monoclinic zirconium oxide, Ni incorporated on the Zr sublattice (Ni$_{\mathrm{Zr}}$), charge +1, spin 1/2, about C1 symmetry, nucleus: Zr with 7 O at 2.03 to 2.47 Å, 2.47 Å from the atom with the most spin by PBEsol on HSE06 geometries (remark: hardly checked against measurements for such a metal; a lower, rearranged state exists; the isotropic part is numerically unsure by about 3 MHz; the isotropic part lacks core polarization) -> a$_{iso}$(⁹¹Zr) 5.17 MHz
monoclinic hafnium dioxide (P2$_{1}$/c, monoclinic), pair made of In incorporated on the Hf sublattice and Zr incorporated on the Hf sublattice (In$_{\mathrm{Hf}}$–Zr$_{\mathrm{Hf}}$), charge +1, spin 1, about C1 symmetry, nucleus: Zr with 7 O at 2.04 to 2.22 Å, part of the defect, 2.15 Å from the atom with the most spin by PBEsol on HSE06 geometries (remark: the isotropic part is numerically unsure by about 3 MHz; the isotropic part lacks core polarization) -> a$_{iso}$(⁹¹Zr) 3.77 MHz
HfZrO4 (Pc), C on O's site next to C on O's site, polar orthorhombic phase, Hf and Zr in alternate (001) planes, charge +1, spin 1/2, on the O site with 2 Hf and 2 Zr at a mean 2.19 Å and the O site with 2 Hf and 2 Zr at a mean 2.19 Å, about C1 symmetry, nucleus: Zr with 5 O at 2.04 to 2.25 Å and 2 C at 2.24 to 2.27 Å, 2.24 Å from the atom with the most spin by HSE06 hybrid DFT (remark: hardly checked against measurements for such a metal; this charge is never the stable one; much of the isotropic part may be the PAW potential's error; the isotropic part is numerically unsure by about 3 MHz; the orbital term is left out, and may be large; the isotropic part lacks core polarization) -> a$_{iso}$(⁹¹Zr) 31.2 MHz
ZrSiO4 (I41/amd), F on O's site next to F on O's site, charge +1, spin 1/2, about C2 symmetry, nucleus: Zr with 6 O at 2.14 to 2.33 Å and 2 F at 2.32 Å, with the most spin by DD-PBE0 on HSE06 geometries (remark: hardly checked against measurements for such a metal; this charge is never the stable one; much of the isotropic part may be the PAW potential's error; the isotropic part is numerically unsure by about 3 MHz; the orbital term is left out, and may be large; the isotropic part lacks core polarization) -> a$_{iso}$(⁹¹Zr) 186 MHz